formula; symmetry; theory; remark; energy relative to the composition-weighted average of Sr₂TlInBr₆ and Sr₂TlInCl₆ in their R3 forms [meV per atom]
Sr₂TlInBr₅Cl; P1, triclinic; HSE06; doubtful: it includes the strain energy of another functional's geometry; 0.561